clean Ru(0001) surface, reaction [C5H14NSi]* + Hf(OiPr)4 → OiPr* + [C5H14NSi]Hf(OiPr)3* (Hf(OiPr)4 = tetraisopropoxohafnium) at a full inhibitor layer of (dimethylamino)trimethylsilane (bound by SiMe3(NMe2) → SiC5H14N* + ½ H2; 1.9 per nm²), supercell area of 1.57 nm²; r2SCAN+rVV10 (remark: an unconfirmed saddle); Bader charge of the reacting Ru atom at the transition state: 0.16 e; Bader charge of the reacting N atom at the transition state: -1.48 e; Bader charge of the reacting Hf atom at the transition state: 2.59 e; Bader charge of the reacting O atom at the transition state: -1.18 e